Calculated properties

formula; symmetry; system; method; remark; result
reaction Ni(CH3CH(CH2)CH3)Cl* + H* → NiCl* + CH3CH(CH3)CH3* on Al-terminated Ni2Al3(10-11); -; -; rev-vdW-DF2; "this method missed its lab check; the path may rise further; only an estimate, as no saddle converged"; Ea relative to separately adsorbed reactants 1.01 eV
Si0.5Ge0.5(100) with Si–OH and Ge–H on every dimer, alternating sides along the dimer row; -; "C atom (in C2H5; bonded to 2 H and C, and to Si of the surface) of reacted ZnEt2 (split into C2H5Zn (on Ge and O) and C2H5 (on Si)), adsorbed at an areal density of 0.82/nm²"; PBEsol ΔSCF on r2SCAN+rVV10 geometries; "its lab check passed, but had no case like this; one random arrangement of the alloy; other products may be lower"; C 1s core-level binding energy (CLBE, from the surface's pre-adsorption vacuum level, aligned to one measured peak) 288.46 eV
sinoite (disilicon dinitride oxide); -; B at the Si position (B_Si), total magnetic moment 2 μB for q = +1 and 1 μB for q = 0; DD-r2SCAN; such values missed their lab check; "relaxation energy in charge state +1, from the equilibrium geometry of charge state 0 1.09 eV; Huang–Rhys factor for lattice relaxation after the charge-state change 0 → +1, evaluated in charge state +1 14; effective vibrational energy ħΩ of the charge +1 state along the +1/0 configuration coordinate 71 meV; relaxation energy in charge state 0, from the equilibrium geometry of charge state +1 1.19 eV; Huang–Rhys factor for lattice relaxation after the charge-state change +1 → 0, evaluated in charge state 0 14; effective vibrational energy ħΩ of the charge 0 state along the +1/0 configuration coordinate 80 meV"
amorphous InGaZnO4 with 6.9 OH per nm²; -; band of the Zr-O stretch of O bonded to two Zn and Zr (one mode per cell) at the reacting site before the step O-ZrCl3* + H2O → O-ZrCl2(OH)* + HCl (earlier: ZrCl4 binds at O-H and loses Cl as HCl), 1.2 nm² cell; PBEsol; "such values missed their lab check in r2SCAN+rVV10; one small patch, and a learned potential made the glass; other bonds also changed, which the equation doesn't show"; harmonic frequency 679 cm-1
[TiCl3(H2O)3] in water; -; geometry: octahedral, multiplicity: 2; ωB97M-V/SMD//B3LYP-D4 with no outer waters; -; "Ti–Cl Wiberg bond index (min) 0.58; largest WBI among the Ti–Cl bonds 0.81; smallest Ti–O(water) Wiberg bond index (WBI) 0.29; maximum Ti–OH₂ Wiberg bond index 0.36"
a shorted capacitor of tetragonal (P4mm) PbTiO3 (001) on SrO-ended SrRuO3(001) and under Ag(001); -; 17 cation planes thick, ending in TiO2, cubic perovskite SrRuO3 and fcc Ag strained to fit the film, abrupt single-domain model, polarized away from the top interface, reached by spontaneous reversal from the opposite polarity, planes counted from the interface that the polarization points away from; r2SCAN+rVV10; "not checked against measurements; the top electrode is strained by up to 5.0%"; "average Bader charge of the cations in cation plane 13 2.31 e; average Bader charge of the cations in cation plane 14 1.43 e; average Bader charge of the cations in cation plane 15 2.30 e; average Bader charge of the cations in cation plane 16 1.43 e; average Bader charge of the cations in cation plane 17 2.27 e"
Sn segregated at the Σ9 (114)[1-10] symmetric tilt grain boundary in fcc Ir; -; A = 1.25 nm² per solute; r²SCAN; "only its sign was checked against measurements; the parted cell's thin grains changed as it relaxed"; "change in Griffith work of interfacial separation per solute atom (Rice-Wang, negative if embrittling), solute at the energetically preferred site on either fracture surface -1.82 eV; change in work of separation per area, solute in the most favourable surface site on either side of the fracture -0.23 J m⁻²"
pre-reaction complex of the gas-phase ligand exchange InCl3 + Ga(CH3)3 → In(CH3)Cl2 + Ga(CH3)2Cl; -; calculated as a singlet; ωB97X-D3(BJ); -; "ΔS(298 K, 1 bar) relative to separated reactants -135.5 J/(mol K); total Hirshfeld charge of the reactant 1 fragment -0.24 e"
adsorbate-free In2O3(111) in the bixbyite structure; -; "surface In atom (bonded to 5 O, and to O of the adsorbate; 1.0 Å below the adsorbate-free surface's top heavy atom; one of 3 alike) beside reacted H2O2 (split into HO2 (on In) and H (on O)), adsorbed at an areal density of 0.56/nm²"; r2SCAN ΔSCF on r2SCAN+rVV10 geometries; "its calibration, in a metal, may not carry over; other products may be lower"; In 3d5/2 core-level binding energy (CLBE, from the surface's pre-adsorption vacuum level, aligned to one measured peak) 449.59 eV
unpassivated NiO(100) surface; -; etch step SOCl2(g) → Cl (on 1 Ni) + SOCl (on 2 Ni and 1 O), with the surface's Ni-O parted (SOCl2 breaking its S-Cl bond), 1.38 nm² slab cell; HSE06-D3(BJ)//r2SCAN+rVV10; "not checked against measurements; no Hubbard U; other bonds change too"; energy of the lowest-lying product found for the same dissociation relative to the separated reactants (connectivity may differ from that written) -1.71 eV
AlH3F adsorbed on Al-terminated D023-ZrAl3(110); -; -; r2SCAN+rVV10//rev-vdW-DF2; the same calculation in rev-vdW-DF2 missed its lab check; formation energy, ΔE_form, using solid Al, HF gas and H2 gas as references -2.65 eV
tantalum carbide (TaC); Fm-3m; pure shear stress on the (110) plane in the [1-10] direction; PBEsol; "the same calculation in r2SCAN missed its lab check; in r2SCAN an instability sets in before the peak"; ideal shear strength (first maximum of the true stress) 40.7 GPa
a-Ga-Zn-O (cation ratio Ga:Zn = 2:1); -; O atom (neighbours Ga at 1.84 Å (which has 5 O), Ga at 1.85 Å (4 O), Ga at 1.86 Å (4 O)), quenched sample no. 3, free of defects, convolved with a 1 eV broadening function, energies calibrated on the observed peak of ZnO; r2SCAN with a full core hole; "not checked against measurements; a learned potential made the glass"; "absolute height of the 1st of 3 peaks in the oxygen K-edge absorption spectrum 1.36 Mb; O K-edge absorption cross section at the 2nd of 3 peaks 1.12 Mb; oxygen K-edge X-ray absorption cross section at peak 3 of 3 0.33 Mb"
hydroxylated hexagonal La2O3(0001), with 10.0 OH per nm²; -; etch step HBr(g) → Br (on 2 La) + H (on 1 OH) (HBr splitting its H-Br bond, starting over La and O), A_cell = 1.20 nm²; HSE06-D3(BJ)//r2SCAN+rVV10; "the surface has many forms, and lower ones may exist; the surface is metastable, as it has a lower form"; "calculated electronic gap of the starting thin slab model, counting surface states 4.35 eV; slab valence band maximum (VBM) including surface states, relative to vacuum, before reaction -5.24 eV; lowest unoccupied level of the slab relative to the vacuum level before reaction -0.89 eV; calculated E_gap (thin slab, incl. surface states, products adsorbed) 5.07 eV"
α-cristobalite SiO2(101) with 4.9 single silanols per nm²; -; "surface O atom (bonded to H and Si, and to Y of the adsorbate; donating an H bond to O; 0.1 Å above the adsorbate-free surface's top heavy atom) beside intact adsorbed Y(EtCp)3, coverage 0.61 per nm²"; r2SCAN on r2SCAN+rVV10 geometries; -; "atoms-in-molecules (AIM) charge on O in the ground state -1.50 e; Bader charge of O with the core hole (hole charge included) -0.92 e"
amorphous SiOCN with 11 at.% H (Si40O40N18C10H14 model); -; reaction Si-O + HCl → Si-Cl + H-O of one molecule with one Si-O bond, reactant complex at a single typical site: bond length 1.62 Å, Si under attack with 3 O and 1 N neighbors, departing O with 2 Si neighbors and a bond angle of 120°; r2SCAN+rVV10; the glass is a bond-switching model; "leaving-group distance d(Si–O_lg) at the attacked Si 1.62 Å; distance between the attacked Si and the Cl of the molecule 4.21 Å; Cl–H distance (Cl from the molecule, H the transferred atom) 1.30 Å; distance between the leaving O and the transferred H 2.92 Å"